hybrid DFT (HSE06) gives AgCrSe2 (R3m, #160) an ε∞ of 9.62, an index of refraction of 3.10, a birefringence δ of 0.163, a below-bandgap Fresnel reflectance of 0.262 and an electronic polarizability of 15.0 Å³ per formula unit.
hybrid DFT (HSE06) gives orthorhombic La2TiO5 an ε∞ of 3.92, an index of refraction of 1.98, a birefringence δ of 0.036, a below-bandgap Fresnel reflectance of 0.108 and an electronic polarizability of 14.6 Å³ per formula unit.
hybrid DFT (HSE06) gives half-Heusler YPtSb an ε∞ of 15.7, an index of refraction of 3.97, a birefringence δ of 0.000, a below-bandgap Fresnel reflectance of 0.357 and an electronic polarizability of 14.2 Å³ per formula unit.
DFT (r2SCAN) predicts that Lu3TaO7 (C222_1, #20) has an ε∞ of 4.28, an ε_ion of 17.8, an index of refraction of 2.07, a birefringence δ of 0.054, a below-bandgap Fresnel reflectance of 0.121 and an electronic polarizability of 17.5 Å³ per formula unit.
hybrid DFT (HSE06) predicts that K4CdP2 (R-3m, #166) has an ε∞ of 4.34, an index of refraction of 2.08, a birefringence δ of 0.347, a below-bandgap Fresnel reflectance of 0.123 and an electronic polarizability of 31.1 Å³ per formula unit.
r²SCAN+U and HSE06 gives Ba3Mn2V4O14F2 (C2/m, #12) an ε∞ of 3.44, an ε_ion of 6.89, an index of refraction of 1.85, a birefringence δ of 0.123, a below-bandgap Fresnel reflectance of 0.090 and an electronic polarizability of 39.1 Å³ per formula unit.
r²SCAN+rVV10 and PBEsol+U predicts that Ag2MnGeSe4 (Pmn2_1, #31) has an ε∞ of 9.30, an ε_ion of 2.17, an index of refraction of 3.05, a birefringence δ of 0.055, a below-bandgap Fresnel reflectance of 0.256 and an electronic polarizability of 35.1 Å³ per formula unit.
hybrid DFT (HSE06) predicts that AlTaO4 (Pnc2, #30) has an ε∞ of 4.11, an index of refraction of 2.03, a birefringence δ of 0.082, a below-bandgap Fresnel reflectance of 0.115 and an electronic polarizability of 7.37 Å³ per formula unit.
r²SCAN and r²SCAN+rVV10 predicts that Se2S (P2_1, #4) has an ε∞ of 7.60, an ε_ion of 0.94, an index of refraction of 2.76, a birefringence δ of 1.039, a below-bandgap Fresnel reflectance of 0.219 and an electronic polarizability of 13.2 Å³ per formula unit.
hybrid DFT (HSE06) predicts that K3Mn2F7 (I4/mmm, #139) has an ε∞ of 2.07, an index of refraction of 1.44, a birefringence δ of 0.006, a below-bandgap Fresnel reflectance of 0.032 and an electronic polarizability of 11.9 Å³ per formula unit.
r²SCAN and r²SCAN+rVV10 gives BaGa2As2 (P2_1/c, #14) an ε∞ of 11.5, an ε_ion of 7.89, an index of refraction of 3.39, a birefringence δ of 0.455, a below-bandgap Fresnel reflectance of 0.297 and an electronic polarizability of 23.6 Å³ per formula unit.
r²SCAN and r²SCAN+rVV10 gives BaS2 (C2/c, #15) an ε∞ of 4.71, an ε_ion of 4.45, an index of refraction of 2.17, a birefringence δ of 0.357, a below-bandgap Fresnel reflectance of 0.136 and an electronic polarizability of 11.6 Å³ per formula unit.
hybrid DFT (HSE06) gives Cu3TaTeS3 (R3m) an ε∞ of 5.88, an index of refraction of 2.43, a birefringence δ of 0.053, a below-bandgap Fresnel reflectance of 0.173 and an electronic polarizability of 26.1 Å³ per formula unit.
hybrid DFT (HSE06) predicts that SiOF2 (Pbcm, #57) has an ε∞ of 1.95, an index of refraction of 1.40, a birefringence δ of 0.057, a below-bandgap Fresnel reflectance of 0.027 and an electronic polarizability of 2.98 Å³ per formula unit.
hybrid DFT (HSE06) predicts that Sm3(BO3)S3 (P-1, #2) has an ε∞ of 5.17, an index of refraction of 2.27, a birefringence δ of 0.064, a below-bandgap Fresnel reflectance of 0.151 and an electronic polarizability of 24.1 Å³ per formula unit.
hybrid DFT (HSE06) predicts that SrHfSi2O7 (C2, #5) has an ε∞ of 3.01, an index of refraction of 1.74, a birefringence δ of 0.043, a below-bandgap Fresnel reflectance of 0.072 and an electronic polarizability of 13.5 Å³ per formula unit.
hybrid DFT (HSE06) predicts that In2AlSb3 (I-4m2, #119) has an ε∞ of 12.1, an index of refraction of 3.48, a birefringence δ of 0.009, a below-bandgap Fresnel reflectance of 0.306 and an electronic polarizability of 36.9 Å³ per formula unit.
r²SCAN and r²SCAN+rVV10 gives CsTbSiS4 (P2_12_12_1, #19) an ε∞ of 4.33, an ε_ion of 4.56, an index of refraction of 2.08, a birefringence δ of 0.209, a below-bandgap Fresnel reflectance of 0.123 and an electronic polarizability of 23.2 Å³ per formula unit.
hybrid DFT (HSE06) predicts that Co3FeSe4 (Cm, #8) has an ε∞ of 9.22, an index of refraction of 3.04, a birefringence δ of 0.832, a below-bandgap Fresnel reflectance of 0.255 and an electronic polarizability of 29.4 Å³ per formula unit.
hybrid DFT (HSE06) predicts that Co(PF6)2 (P-1) has an ε∞ of 2.03, an index of refraction of 1.42, a birefringence δ of 0.012, a below-bandgap Fresnel reflectance of 0.030 and an electronic polarizability of 9.98 Å³ per formula unit.
PBEsol+U predicts that CuCrTeO6 (P4_2nm, #102) (remark: has imaginary modes) has an ε∞ of 10.1, an index of refraction of 3.18, a birefringence δ of 0.062, a below-bandgap Fresnel reflectance of 0.272, an electronic polarizability of 16.8 Å³ per formula unit and a highest LO frequency of the IR-active modes of 736 cm-1.
DFT (r2SCAN) gives Y3BiO7 (P-1, #2) an ε∞ of 4.46, an ε_ion of 13.1, an index of refraction of 2.11, a birefringence δ of 0.066, a below-bandgap Fresnel reflectance of 0.128 and an electronic polarizability of 19.5 Å³ per formula unit.
hybrid DFT (HSE06) predicts that AgMnPO4 (P-1) has an ε∞ of 3.28, an index of refraction of 1.81, a birefringence δ of 0.015, a below-bandgap Fresnel reflectance of 0.083 and an electronic polarizability of 8.88 Å³ per formula unit.
hybrid DFT (HSE06) gives SrAg2InF8 (P-1, #2) an ε∞ of 5.19, an index of refraction of 2.28, a birefringence δ of 1.665, a below-bandgap Fresnel reflectance of 0.152 and an electronic polarizability of 23.7 Å³ per formula unit.